Simulation summary

Compound & Space group & System & Functional & Remark & Result \\
\hline
yttrium hexaboride & Pm-3m & substitutional Au impurity at the Y site, 1 in 4 & DFT (PBEsol) & - & electronic DOS in a window of about ±0.4 eV centered on the Fermi energy 0.126 states/eV per atom \\
Pt2Sn3 & P63/mmc & - & HSEsol & - & electronic DOS in a window of about ±0.4 eV centered on the Fermi energy 0.250 states/eV per atom \\
La3NiAl5 & P31m & - & DFT (r2SCAN) & - & electronic DOS in a window of about ±0.4 eV centered on the Fermi energy 0.608 states/eV per atom \\
Pt3In2 & P63/mmc & Pb substituting for In (site 2 of 3), 1 in 16 & HISS & - & electronic DOS in a window of about ±0.4 eV centered on the Fermi energy 0.161 states/eV per atom \\
Ga6N3P2As & Pm & substitutional B impurity at the Ga site (site 4 of 6), 1 in 12 & HSE03 & - & electronic DOS in a window of about ±0.4 eV centered on the Fermi energy 0.022 states/eV per atom \\
Ni4PdSn & P-1 & - & BEEF-vdW & - & electronic DOS in a window of about ±0.4 eV centered on the Fermi energy 1.417 states/eV per atom \\
TiCu3Zn4 & P4/mmm & neutral Zn-on-Ti antisite, 32-atom cell & SOGGA & - & electronic DOS in a window of about ±0.4 eV centered on the Fermi energy 0.428 states/eV per atom \\
hexagonal Sb2Te & P-3m1 & substitutional P impurity at the Te site (6-fold site), 1 in 12 & HSEsol & - & electronic DOS in a window of about ±0.4 eV centered on the Fermi energy 0.133 states/eV per atom \\
Ga4NAs3 & Amm2 & neutral interstitial Li, 32-atom cell & DFT (PBEsol) & - & electronic DOS in a window of about ±0.4 eV centered on the Fermi energy 0.147 states/eV per atom \\
Ti4C2PSe & P-6m2 & neutral Ti vacancy (site 1 of 2), 32-atom cell & r2SCAN+SOC & - & electronic DOS in a window of about ±0.4 eV centered on the Fermi energy 0.414 states/eV per atom \\
ordered Ba0.5Ca0.5N2 & C2 & - & r2SCAN+SOC & - & electronic DOS in a window of about ±0.4 eV centered on the Fermi energy 0.469 states/eV per atom \\
V3Al & Pm-3n & - & OFR2 & - & electronic DOS in a window of about ±0.4 eV centered on the Fermi energy 1.377 states/eV per atom; spin polarization near the Fermi level -5.68 %; largest local magnetic moment (spin contribution) 0.330 Bohr magnetons \\
Au3Cd5 & C2/c & substitutional Sn impurity at the Cd site (6-fold site), 1 in 20 & DFT (LDA) & doubtful & electronic DOS in a window of about ±0.4 eV centered on the Fermi energy 0.256 states/eV per atom \\
Mg3Y4Sn & R-3m & - & OFR2 & - & electronic DOS in a window of about ±0.4 eV centered on the Fermi energy 0.776 states/eV per atom \\
CuNiIrS4 & Imma & neutral Cu vacancy, 28-atom cell & SG4 & - & electronic DOS in a window of about ±0.4 eV centered on the Fermi energy 0.516 states/eV per atom \\
V11Ru & C2/m & - & DFT (r2SCAN) & - & electronic DOS in a window of about ±0.4 eV centered on the Fermi energy 1.266 states/eV per atom \\